Calculated properties

formula; space group; system; theory; remark; result; expt.
Hg2Rb; Imma, #74; (100) slab, 8.0 Å film; DFT-r2SCAN; doubtful: it includes the strain energy of another functional's geometry; γ_surf 0.26 J/m^2; -
BeNi; Pm-3m; (110) surface, 7.3 Å film; WC; -; density of states N(E) averaged over approximately EF ± 0.2 eV 0.478 states/eV per atom; -
Sb2SeTe2; -; neutral vacant Sb site (Va_Sb) (next to 6 Te) in a sheet, 35-atom cell; DFT-HSE06; doubtful; electron affinity 5.72 eV; -
HfZrSiO6; P2, #3; -; DFT (LDA); -; mean atomic volume 20.3 Å³ per atom; -
wurtzite AlN; P63mc; -; DFT (LDA); -; calculated Eg 4.37 eV; band gap = 6.2 eV (adamantine, 300 K)
ordered In0.5Ga0.5Sb; Pmn21, #31; -; MS2; doubtful: it includes the strain energy of another functional's geometry; E_f -0.09 eV/atom; -
PtAuSn8; C2; -; DFT-PBEsol; -; density of states N(E) averaged over approximately EF ± 0.4 eV 0.405 states/eV per atom; -
Pd2Ni3; C2/m; -; DFT-PBE; -; "density of states N(E) averaged over approximately EF ± 0.2 eV 1.613 states/eV per atom; spin polarization P close to the Fermi level -80.39 %; largest single-site spin moment (m_max) 0.784 μ_B"; -
In4AlGaPAs5; Cm; -; SevenNet-l3i5 (machine-learned potential); -; E_f -0.30 eV/atom; -
Ni2GeO4; I41/amd; -; DFT (LDA); -; "calculated largest Eg near the Fermi energy 0.483 eV; calculated energy of the lowest unoccupied state relative to the highest occupied state 0.483 eV"; -
Ga2InNi6Mn3; P-3m1, #164; (10-10) slab, 3.6 Å film; DFT-PBE; -; "average nearest-neighbor distance 2.387 Å; vertical distance between the film's topmost and bottommost nuclei 2.593 Å; minimum interatomic distance 2.308 Å"; -
Co2MoTiSi2; Pmc21, #26; -; DFT-PBEsol; -; bulk modulus 231 GPa; -
In8PAs7; I-42m; neutral P-on-As antisite (site 2 of 3), 32-atom cell, from the pure elements; SevenNet-l3i5 (machine-learned potential); -; defect formation enthalpy ΔHf -0.06 eV; -
Ti2GaAl; Pmmm; (110) surface, 9.2 Å film; PBEsol+SOC; -; density of states N(E) averaged over approximately EF ± 0.2 eV 1.102 states/eV per atom; -
zincblende BiTl; -; -; DFT-PBEsol; -; mean atomic volume 40.2 Å³ per atom; -
orthorhombic NiGe; Pnma, #62; (100) slab, 10.6 Å film; DFT-PBEsol; -; "average nearest-neighbor distance 2.341 Å; vertical distance between the film's topmost and bottommost nuclei 9.882 Å; minimum interatomic distance 2.305 Å"; -